DFT results

Q: What does r²SCAN give for a (11-20)-oriented surface of hexagonal CuYSi [P63/mmc] (4.1 Å film)?
A: The CBM depth below vacuum is 3.54 eV.

Q: What does r²SCAN give for the (10-10) surface of CsKNa2Te2 [P-3m1] (13.9 Å film)?
A: The CBM depth below vacuum is 2.46 eV.

Q: What does HSEsol give for Fe_{Pt} in a sheet of PtS2 (8.33% Fe) (remark: doubtful)?
A: The CBM depth below vacuum is 5.03 eV.

Q: What does HSE06 give for a (1 1 0)-oriented surface of monoclinic Bi2Si2O7 [C2/m] (5.6 Å film)?
A: The CBM depth below vacuum is 3.22 eV.

Task: estimate the HSE06 result for a (0 0 1)-oriented surface of orthorhombic NiMgO3 [Pnma] (7.3 Å film).
Answer: CBM depth below vacuum 6.07 eV

Q: What does TM give for a (0 1 0)-oriented surface of orthorhombic HgCd2S3 [Cmc21] (7.2 Å film)?
A: The CBM depth below vacuum is 4.39 eV.

Task: estimate the r²SCAN result for a (11-20)-oriented surface of rhombohedral In5N3P2 [R3m] (7.5 Å film).
Answer: CBM depth below vacuum 4.60 eV

Task: estimate the LDA result for a 2D form of SnGe5S4Se8.
Answer: CBM depth below vacuum 5.87 eV

Task: estimate the BEEF-vdW result for a (11-20)-cut slab of Sr2AsI (about 9 Å thick (on the ordered crystal's own axes), with Sb for the outermost As).
Answer: CBM depth below vacuum 3.05 eV

Task: estimate the PBEsol result for Al substituting for Ga (next to 1 Ga, 1 S and 2 Te) in a sheet of Ga3TeSeS (5.56% Al) (remark: doubtful).
Answer: CBM depth below vacuum 3.77 eV

Q: What does PBEsol give for a (1 0 0)-oriented surface of orthorhombic ordered Hg0.2Zn0.8Te [Imm2] (8.7 Å film)?
A: The CBM depth below vacuum is 3.64 eV.

Q: What does r²SCAN give for the (010) surface of Al3As2Sb [Pmn21] (12.4 Å film)?
A: The CBM depth below vacuum is 4.23 eV.

Task: estimate the HSE06 result for the (010) surface of brookite TiO2 [Pbca] (4.6 Å film).
Answer: CBM depth below vacuum 4.24 eV
Measurements on TiO2 (phase not stated) find an electron affinity of 4 eV.

Task: estimate the HSE06 result for a (0 1 0)-oriented surface of orthorhombic ordered CsCuS0.5Se0.5 [Amm2] (10.7 Å film).
Answer: CBM depth below vacuum 1.07 eV

Task: estimate the rev-vdW-DF2 result for a (1 1 0)-oriented surface of orthorhombic PbClBr [Pnma] (5.9 Å film).
Answer: CBM depth below vacuum 3.42 eV

Q: What does HISS give for a (10-10)-oriented surface of trigonal SrSiV2O8 [P-3] (9.2 Å film)?
A: The CBM depth below vacuum is 4.65 eV.